[TASK] Mg₅S₃TeSe in Imm2, no. 44 (remark: doubtful): conduction-band effective mass = 0.38 m_e
[DFT (PBEsol)] AlAg₅, (10-10) thin film, film thickness ca. 9 Å, Miller–Bravais indices {11-20} in the hexagonal parent, Cu substitution at the outermost Ag positions: mean NN distance = 2.504 Å, thickness d from the bottommost to the topmost atom = 6.425 Å, distance from a substituted site to the nearest host atom in the film = 2.423 Å
[DFT-LDA] LiUFe4P4 in Cmmm (remark: doubtful: it includes the strain energy of another functional's geometry): formation enthalpy = -0.86 eV/atom
[DFT-LDA] Zr₂HfN₂O₃ in Cm, no. 8, neutral N monovacancy (V_N) (site 3 of 4), 32 atoms per supercell: theoretical energy of the lowest unoccupied state relative to the highest occupied state = 0.000 eV
[optPBE-vdW] MnAgZn in P4/nmm, (110) surface, 7.9 Å film (remark: doubtful: it includes the strain energy of another functional's geometry): specific surface energy = 1.44 J/m2
[SOGGA] Al₆CoGe₂(10-10) in P-62m, no. 189, d_slab = 5.7 Å (remark: doubtful): work function = 4.31 eV
[r2SCAN meta-GGA] ZrAgCsF₆ in P312, no. 149, neutral F monovacancy (V_F), 54 atoms per supercell: average outward displacement of the defect's nearest neighbors = 0.137 Å, maximum displacement of a host atom from its unrelaxed position = 2.144 Å
[r2SCAN meta-GGA] LaPSe in Pnma, no. 62: cell volume per atom = 25.1 A^3/atom
[HSE06 hybrid DFT] MoRbPO₅Cl(100) in P4/nmm, no. 129, d_slab = 9.7 Å: highest spin moment of any atom = 0.903 Bohr magnetons
[SOGGA] Ga₃BaSi in I4mm, no. 107, neutral interstitial Ba (Baᵢ), 45 atoms per supercell: density of states within about 0.4 eV of the Fermi energy = 0.352 states/eV per atom
[HSE06 hybrid DFT] CuPd₂Ca₂ in Immm, no. 71 (remark: doubtful: it includes the strain energy of another functional's geometry): formation enthalpy = -0.65 eV/atom
[r2SCAN+D3(BJ)-ATM] VSr₂N₃ in C2/c, no. 15 (remark: doubtful: it includes the strain energy of another functional's geometry): formation enthalpy = -1.40 eV/atom